Ba-Ga-Al compound BaGa<sub>2</sub>Al<sub>2</sub> (I4/mmm, No. 139); r2SCAN; bulk modulus: 53 GPa
Sc-Cu-Be compound Sc<sub>2</sub>Cu<sub>4</sub>Be<sub>3</sub> (Fmmm, No. 69); r2SCAN; plasma frequency ω<sub>p</sub>: 4.65 eV; r.m.s. Fermi speed: 4.53 ×10⁵ m/s; ρλ: 11.2 ×10⁻¹⁶ Ω m²; smallest intraband plasma frequency: 4.43 eV; maximum Drude plasma frequency: 4.83 eV; best-axis ρλ: 10.2 ×10⁻¹⁶ Ω m²
MgZnGe<sub>2</sub>O<sub>6</sub> (C2/c, No. 15); r2SCAN; calculated direct band gap: 3.41 eV
Ba-Pt-In-Bi compound Ba<sub>2</sub>Pt<sub>4</sub>InBi<sub>3</sub> (P-4m2, No. 115); r2SCAN+rVV10; In quadrupolar coupling magnitude: 40.2 MHz; highest In NQR frequency: 6.71 MHz